DFT results

Q: What does PBEsol ΔSCF on r2SCAN+rVV10 geometries give for a Mg atom (bonded to 7 C, and to As of the surface) of intact adsorbed MgCp2 on bare GaAs(110) (coverage 0.74 per nm²) (remark: its lab check passed, but had no case like this; partly dissociated, with a bond stretched by over 18%; its calibration, in a metal, may not carry over)?
A: The Mg 2p3/2 core ionization energy (relative to the vacuum level of the surface with no adsorbate, calibrated using one experimental peak) is 55.36 eV.

Q: What does PBEsol ΔSCF on r2SCAN+rVV10 geometries give for a Mg atom (bonded to 7 C, and to Ge of the surface) of intact adsorbed MgCp2 on Ge(100)-p(2×2) (clean, buckled dimers) (surface coverage 0.78 nm⁻²) (remark: its lab check passed, but had no case like this; partly dissociated, with a bond stretched by over 18%; its calibration, in a metal, may not carry over)?
A: The Mg 2p3/2 core ionization energy (relative to the vacuum level of the surface with no adsorbate, calibrated using one experimental peak) is 55.04 eV.

Q: What does PBEsol ΔSCF on r2SCAN+rVV10 geometries give for a surface Mg atom (bonded to 5 O, and to F of the adsorbate; 2.2 Å below the adsorbate-free surface's top heavy atom; one of 2 alike) beside reacted hexafluorobutadiene (split into C4F5 (on Mg and O) and F (on Mg)) on bare MgO(100) (coverage 0.71 per nm²) (remark: its lab check passed, but had no case like this; its calibration, in a metal, may not carry over; other products may be lower)?
A: The Mg 2p3/2 core ionization energy (relative to the vacuum level of the surface with no adsorbate, calibrated using one experimental peak) is 53.38 eV.

Task: estimate the r2SCAN ΔSCF on r2SCAN+rVV10 geometries result for a Mg atom (in C5H5Mg; bonded to 5 C, and to 2 Cl of the surface) of reacted MgCp2 (turned into C10H10ClMg (with Cl from the slab, on Cl and Si)) on Si0.5Ge0.5(100)-(2×1) slab whose dimer atoms each carry one Cl (surface coverage 0.82 nm⁻²) (remark: its lab check passed, but had no case like this; one random arrangement of the alloy; its calibration, in a metal, may not carry over; other products may be lower).
Answer: Mg 2p3/2 core ionization energy (relative to the vacuum level of the surface with no adsorbate, calibrated using one experimental peak) 56.28 eV